Simulation summary

Ta(NMe2)5 adsorbed on α-cristobalite SiO2(101) with 2.4 OSiMe3 and 2.4 OH per nm², coverage 0.61 per nm², intact / RPBE-D3//r2SCAN+rVV10 (remark: not checked against measurements; one of several forms of this termination) / adsorption energy E_ads (negative = exothermic): -0.67 eV